Calculated properties

Crystal  Space group  System  Theory  Result  experiment
Tl2Cu2Sn3Se8  C2/m  temperature: 300  Boltzmann equation in PET-MAD, on a structure that the potential relaxed and DFT didn't  share of the lattice thermal conductivity that is tunnelling between modes at 300 K by the Boltzmann equation in a learned potential 26 %; share of the heat-carrying phonons' scattering that is by four-phonon collisions at 300 K by the Boltzmann equation in a learned potential 13 %; free path beyond which half of the heat is carried at 300 K by the Boltzmann equation in a learned potential 4.5 nm  -
LuYS3  Imm2  -  r²SCAN+rVV10  net magnetic moment 0.00 μB/atom  -
GeO2  I4_1/amd  -  r2SCAN  formation energy -1.74 eV/atom  GeO2 (phase not stated): formation enthalpy = -580 kJ/mol, or -2.004 eV/atom (298 K)
NbIn3S2  P-6m2  -  r²SCAN+rVV10  formation energy -0.70 eV/atom  -
Zn3Pd2Na  P6/mmm  -  r2SCAN  computed band gap 0.00 eV  -
BeCs3I5  I4/mcm  -  r²SCAN+rVV10  net magnetic moment 0.00 μB/atom  -
BiSbCl4  P21  -  r²SCAN+rVV10  volume 29.4 Å³/atom  -
NbSe3  P2_1/m  -  r²SCAN+rVV10, for the best-conducting or the mean polarisation  energy of the lowest plasmon for the best-conducting or the mean polarisation 20.98 eV  -
TlLiO  Pmmn  -  r2SCAN  density-of-states mass of the electrons 0.99 mₑ; electron mass in the lightest direction 0.22 mₑ; electron mass in the heaviest direction 1.20 mₑ; electrons' distance to the next band at their edge 0.79 eV; density-of-states mass of the holes 3.35 mₑ; hole mass in the lightest direction 0.40 mₑ  -
Sn2NaAs2  R-3m  -  r2SCAN  least plasma energy over polarisations 1.84 eV; share of sunlight that a flat surface absorbs 59 %; plasmonic quality −ε1/ε2 at 555 nm 0.00; reflectance at 555 nm 40 %; transmittance of daylight through a film 10 nm thick 31 %; contrast of the reflectance between polarisations at 555 nm 11 points  -
Sc3P  Pnma  wavelength: 633, thickness: 10  r2SCAN  least plasma energy over polarisations 1.03 eV; reflectance at 633 nm 50 %; plasmonic quality −ε1/ε2 at 633 nm 0.08; lightness L* 73; redness a* 3; yellowness b* 9  -
α-PbMgNa2  -  -  PBEsol  net magnetic moment 0.00 μB/atom  -
HgNa2GeO4  I-4  -  r2SCAN  density 5.37 g/cm³; energy above competing phases 46 meV/atom; cohesive energy 3.75 eV/atom  -
Y3LuTe4  Pm-3m  -  r2SCAN  volume 28.8 Å³/atom  -
orthorhombic CoTe2  Pnnm  -  r²SCAN+rVV10  density 7.90 g/cm³; energy above competing phases -39 meV/atom; cohesive energy 3.53 eV/atom; states at Fermi level 0.26 per eV per atom  density = 8 g/cm³ (marcasite, from X-ray cell), cohesive energy = 3.1 eV per atom (marcasite, atomization enthalpy at 298 K, emf cell)
Hg4Pd  Im-3m  -  r2SCAN  formation energy -0.13 eV/atom  -
GaPbI5  P4/n  -  r²SCAN+rVV10  density 5.16 g/cm³; energy above competing phases 31 meV/atom; cohesive energy 2.51 eV/atom  -
LiSrBi2Br  I4/mmm  -  r²SCAN+rVV10  net magnetic moment 0.00 μB/atom  -
SrBaS2  R-3m  -  r2SCAN  net magnetic moment 0.00 μB/atom  -
A15 RhV3  -  -  time-dependent LDA  main peak of electron energy loss by TDDFT 23.8 eV  -
TlSbTe2  R-3m  -  r2SCAN  computed least direct gap 0.32 eV  -
SnHgLi2  Fm-3m  -  r²SCAN+rVV10  volume 18.2 Å³/atom  -
rock-salt KF  -  -  r²SCAN+rVV10  net magnetic moment 0.00 μB/atom  -
MgYbS2  R-3m  -  r2SCAN  net magnetic moment 0.00 μB/atom  -